Simulation summary

According to PBEsol ΔSCF on HSE06 geometries, a Si atom (bonded to 4 O at 1.60 to 1.65 Å; 4.8 Å from the defect's centre; 3.0 Å into the amorphous SiO2 from the interface) at interstitial H (charge +1; 4.8 Å into the amorphous SiO2 from the interface) in a stack of SiO2 on Si(001) (model 3) (remark: atoms' shifts narrowly missed their lab check; one small model of the interface; the frozen core made Si's shifts 12% too large in test molecules) has a Si 2p core-level shift relative to the same atom in the defect-free structure of 0.64 eV, an initial-state contribution to the Si 2p core-level shift relative to the same atom without the defect of 0.66 eV and a ΔE_B^final(Si 2p), screening term only, vs. the same atom without the defect of -0.02 eV.